Calculated properties

compound, symmetry, system, functional, result
yttrium aluminum oxide YAl₃O₆, C2/m, "biaxial ε∥ = +0.75%, (001) plane", MACE-MPA-0 (machine-learned potential), strain energy 1.335 meV/atom; mean in-plane stress (negative in compression) 2.431 GPa
vanadium niobium oxide VNbO₄, Cmmm, "biaxial ε∥ = +1%, (001) plane", r2SCAN, longest V–neighbour distance in the first coordination sphere 2.058 Å; strain perpendicular to the (001) plane -2.631 %